Computed values

Task: estimate the HSE06 result for Al$_5$P$_2$As$_3$ (I$\bar{4}$m2) (uniaxially strained by +2% along [100], zero transverse strain).
Answer: theoretical band gap 2.06 eV

Task: estimate the PBEsol+D3(BJ) result for Ga5Te3S2 (I4/mmm).
Answer: density of states N(E) averaged over approximately E$_F$ ± 0.2 eV 0.348 states/eV per atom

Q: What does rVV10 give for ScBP$_2$ (P$\bar{3}$m1)?
A: The atomic volume is 15.5 Å³ per atom.

Q: What does PBEsol give for RuNi2Si (Fm-3m) (remark: doubtful: it includes the strain energy of another functional's geometry)?
A: The ΔH$_f$ is -0.10 eV per atom.

Q: What does PBE give for CoPtSi$_4$ (P4/mmm) (with the lattice vectors of CoNiSi$_4$)?
A: The density of states N(E) averaged over approximately E$_F$ ± 0.2 eV is 0.180 states/eV per atom.

Q: What does PET-MAD-S 1.6 (machine-learned potential) give for K$_2$Sn$_2$PSb (P3m1) (remark: without LO-TO splitting)?
A: The highest-frequency Γ mode without LO–TO splitting is 271 1/cm.

Q: What does PBE+D3 give for Bi$_2$AuCuS$_4$ (Pm) (biaxially strained by -0.75% in the (001) plane) (remark: doubtful: the gap is so narrow that the bands may be crossed or inverted)?
A: The theoretical minimum direct band gap is 0.152 eV.

Q: What does r2SCAN give for Hf$_2$ZrTiO$_8$ (P$\bar{4}$2m) (remark: doubtful)?
A: The orientationally averaged effective hole mass (harmonic average) is 2.376 m_e.

Task: estimate the PBE result for Al$_7$P$_3$As$_4$ (C2) (under biaxial strain of +2% in the (001) plane, other dimensions fixed).
Answer: conduction-band effective mass 0.34 m_e

Task: estimate the PBE result for Mn$_3$Co$_3$Pt$_2$ (P$\bar{4}$m2) (-0.5% [001] uniaxial strain).
Answer: density of states N(E) averaged over approximately E$_F$ ± 0.2 eV 1.475 states/eV per atom, spin polarization P close to the Fermi level -7.52 %, largest local magnetic moment (spin contribution) 3.245 Bohr magnetons, ΔE vs. the undeformed cell 0.110 meV atom⁻¹ and longitudinal stress in uniaxial tension (+) or compression (−) -0.576 GPa

Q: What does PBE give for TiTa (Cmmm) (biaxially strained by -0.5% in the (010) plane)?
A: The theoretical band gap is 0.00 eV.

Q: What does r2SCAN+rVV10 give for ZrTi$_2$SnS$_8$ (C2/m) (+3% [100] uniaxial strain)?
A: The theoretical minimum direct band gap is 0.593 eV.